With DFT (r2SCAN), we obtain for a chlorine interstitial in AlCu3 (Pmmn) (with lattice parameters ordered a < b) (remark: not checked against measurements; a host atom left its site as it relaxed; may not be converged with the cell's size) a formation energy relative to that of Cl's most stable site (extreme Cu-rich limit, where a native defect costs no energy) of 2.32 eV, a formation energy relative to that of Cl's most stable site (extreme Al-rich limit, where a native defect costs no energy) of 1.94 eV and a formation energy relative to that of Cl's most stable site (chemical potentials midway between their two extremes) of 2.05 eV.

With RPBE, we obtain for silicon-site chlorine in Hf2Si (I4/mcm) (remark: not checked against measurements) a formation energy relative to that of Cl's most stable site (extreme Hf-rich limit, where a native defect costs no energy) of 0.00 eV, a formation energy relative to that of Cl's most stable site (extreme Si-rich limit, where a native defect costs no energy) of 1.16 eV and a formation energy relative to that of Cl's most stable site (chemical potentials midway between their two extremes) of 0.00 eV.

Calculations on off-center Cl on the Al site in Al4Ca (I4/mmm) (Al 4e site) with DFT (PBEsol) (remark: not checked against measurements; a host atom left its site as it relaxed) yield a formation energy relative to that of Cl's most stable site (extreme Al-rich limit, where a native defect costs no energy) of 0.74 eV, a formation energy relative to that of Cl's most stable site (extreme Ca-rich limit, where a native defect costs no energy) of 0.00 eV and a formation energy relative to that of Cl's most stable site (chemical potentials midway between their two extremes) of 0.00 eV.

With DFT (r2SCAN), we obtain for interstitial Cl in Ta (Im-3m) (remark: not checked against measurements) a formation energy relative to that of Cl's most stable site of 0.00 eV.

Calculations on off-center Cl on the Pd site in Al3Pd2 (P-3m1) with DFT (r2SCAN) (remark: not checked against measurements) yield a formation energy relative to that of Cl's most stable site (extreme Pd-rich limit, where a native defect costs no energy) of 0.09 eV, a formation energy relative to that of Cl's most stable site (extreme Al-rich limit, where a native defect costs no energy) of 0.00 eV and a formation energy relative to that of Cl's most stable site (chemical potentials midway between their two extremes) of 0.00 eV.

With DFT (r2SCAN), we obtain for off-center Cl on the Rh site in RhSi (P2_13) (remark: not checked against measurements) a formation energy relative to that of Cl's most stable site (extreme Rh-rich limit, where a native defect costs no energy) of 3.57 eV, a formation energy relative to that of Cl's most stable site (extreme Si-rich limit, where a native defect costs no energy) of 0.00 eV and a formation energy relative to that of Cl's most stable site (chemical potentials midway between their two extremes) of 1.38 eV.

With DFT (PBEsol), we obtain for nickel-site chlorine in Ni2Si (Pnma) (Wyckoff 4c site of Ni, shortest interatomic distance 2.29 Å (to Si)) (remark: not checked against measurements) a formation energy relative to that of Cl's most stable site (extreme Ni-rich limit, where a native defect costs no energy) of 2.62 eV, a formation energy relative to that of Cl's most stable site (extreme Si-rich limit, where a native defect costs no energy) of 0.07 eV and a formation energy relative to that of Cl's most stable site (chemical potentials midway between their two extremes) of 0.98 eV.

Calculations on off-center Cl on the Y site in Al3Y (P6_3/mmc) with DFT (r2SCAN) (remark: not checked against measurements) yield a formation energy relative to that of Cl's most stable site (extreme Al-rich limit, where a native defect costs no energy) of 0.00 eV, a formation energy relative to that of Cl's most stable site (extreme Y-rich limit, where a native defect costs no energy) of 4.44 eV and a formation energy relative to that of Cl's most stable site (chemical potentials midway between their two extremes) of 2.07 eV.